First-principles data

Formula	Symmetry	System	Theory	Remark	Energy relative to the ordered Pm structure [meV atom⁻¹]
triclinic ordered MoSe$_{1.5}$Te$_{0.5}$	P$\bar{1}$, no. 2	P$\bar{1}$ atomic arrangement with 46% mixed pairs	MACE-MPA-0 (machine-learned potential)	doubtful: it includes the strain energy of another functional's geometry	20.60